Computed values

La₄Os₄AlGa (space group C2) by GGA-PBEsol => near-Fermi-level density of states (DOS, window half-width ≈ 0.2 eV) 0.796 states/eV per atom
Pb4S2SeTe (space group R-3m), R-3m order with 20% unlike pairs by SevenNet-0 (machine-learned potential) => volume per atom 29.8 Å^3/atom